| Compound | Space group | Functional | Result |
|---|---|---|---|
| Ag2As2O7 | C2/m | DFT (r2SCAN) | single-crystal elastic constant C44 53.0 GPa; single-crystal elastic constant C55 42.4 GPa; single-crystal elastic constant C66 25.4 GPa; single-crystal elastic constant C15 16.0 GPa; single-crystal elastic constant C25 37.3 GPa; single-crystal elastic constant C35 39.2 GPa |
| MnAlO(PO₄) | P2₁/c | r²SCAN+U | single-crystal elastic constant C11 150 GPa; single-crystal elastic constant C12 55.5 GPa; single-crystal elastic constant C13 59.9 GPa; single-crystal elastic constant C22 141 GPa; single-crystal elastic constant C23 49.1 GPa; single-crystal elastic constant C33 125 GPa |